Crystal; Case; Theory; Remark; Lowest-energy removal cost among the sites examined, any ligands taken off the surface [eV]
H-terminated Si(110) (one H per top Si atom) with 0.8 HCl per nm² adsorbed; removal of one surface atom as SiCl(g), 1.25 nm² cell; HSE06//r2SCAN+rVV10; "not checked against measurements; a rebuilt layer, which a real surface needn't reach; an upper bound"; 5.47
hydroxylated α-Al₂O₃(0001) with 15.3 bridging OH/nm², after adsorption of 5.8 HF/nm²; removal of one surface atom as AlF3(g), 1.37 nm² cell; HSE06//r2SCAN+rVV10; "not checked against measurements; a rebuilt layer, which a real surface needn't reach; an upper bound"; 3.89
molybdenum (110) surface with a half-monolayer (2×1) oxygen overlayer in threefold hollow sites, after adsorption of 14.3 fluorine atoms per square nanometer; removal of one surface atom as MoF(g), 1.12 nm² cell; rev-vdW-DF2//r2SCAN+rVV10; "not checked against measurements; a rebuilt layer, which a real surface needn't reach; an upper bound"; 6.10
hydroxylated wurtzite ZnO(0001), with 5.6 bridging OH per nm², after replacing 5.5 OH per nm² by F; removal of one surface atom as ZnF2(g), 1.08 nm² cell; RPBE//r2SCAN+rVV10; "not checked against measurements; an upper bound; the polar slab has an unscreened field"; 2.58
initially bare (10-10)-oriented AlN after a surface uptake of 3.2 × 10¹⁴ HF/cm²; removal of one surface atom as AlF3(g), 0.93 nm² cell; RPBE//r2SCAN+rVV10; "not checked against measurements; an upper bound"; 6.03
initially bare Al(111), after adsorbing 4.8 Br per nm²; removal of one surface atom as AlBr(g), 0.83 nm² cell; r2SCAN+rVV10; "not checked against measurements; a rebuilt layer, which a real surface needn't reach; an upper bound"; 2.27
amorphous HfO2 with 6.7 OH per nm², after adsorbing 1.7 HCl per nm²; removal of one surface atom as H2O(g), 1.20 nm² cell; rev-vdW-DF2//r2SCAN+rVV10; "not checked against measurements; an upper bound; one patch of a glass that a learned potential made"; 1.06
initially bare amorphous InGaZnO4, after adsorbing 7.7 HBr per nm²; removal of one surface atom as InBr3(g), 1.16 nm² cell; HSE06//r2SCAN+rVV10; "not checked against measurements; a rebuilt layer, which a real surface needn't reach; an upper bound; one patch of a glass that a learned potential made"; 1.40
Cl-covered Cu(110) at a coverage of 5.6 Cl atoms/nm², starting from the clean surface; removal of one surface atom as CuCl(g), 0.72 nm² cell; RPBE//r2SCAN+rVV10; "not checked against measurements; an upper bound"; 2.75
O-covered Ru(10-10) at a coverage of 4.4 O atoms/nm², starting from the clean surface; removal of one surface atom as RuO3(g), 0.92 nm² cell; RPBE//r2SCAN+rVV10; "not checked against measurements; an upper bound; r2SCAN+rVV10's magnetism here may be an artefact"; 6.68
α-cristobalite SiO₂(101) precovered with 4.9 F/nm², with a further 1.2 HF/nm² adsorbed; removal of one surface atom as SiF4(g), 1.63 nm² cell; rev-vdW-DF2//r2SCAN+rVV10; "not checked against measurements; a rebuilt layer, which a real surface needn't reach; an upper bound"; 2.30
Si0.5Ge0.5(100)-(2×1), with one H on each dimer atom, after adsorbing 2.4 HF per nm²; removal of one surface atom as GeH2(g), 1.23 nm² cell; RPBE//r2SCAN+rVV10; "not checked against measurements; a rebuilt layer, which a real surface needn't reach; an upper bound; one random arrangement of the alloy"; 2.08
S-covered NiAl(110) at a coverage of 4.3 S atoms/nm², starting from the clean surface; removal of one surface atom as Ni(g), 0.92 nm² cell; rev-vdW-DF2//r2SCAN+rVV10; "not checked against measurements; an upper bound"; 5.66
O-covered TiN(100) at a coverage of 22.4 O atoms/nm², starting from the clean surface; removal of one surface atom as TiO2(g), 0.71 nm² cell; rev-vdW-DF2//r2SCAN+rVV10; "not checked against measurements; a rebuilt layer, which a real surface needn't reach; an upper bound; the slab may be too thin"; 7.68
initially clean bixbyite In₂O₃(111) with 6.8 O atoms per nm² each replaced by 2 Br; removal of one surface atom as InBr3(g), 1.78 nm² cell; RPBE//r2SCAN+rVV10; "not checked against measurements; a rebuilt layer, which a real surface needn't reach; an upper bound"; -0.17
hydroxylated anatase TiO₂(001) with 4.7 terminal OH/nm² after adsorption of 0.8 HCl/nm²; removal of one surface atom as H2O(g), 1.28 nm² cell; HSE06//r2SCAN+rVV10; "not checked against measurements; a rebuilt layer, which a real surface needn't reach; an upper bound"; 0.55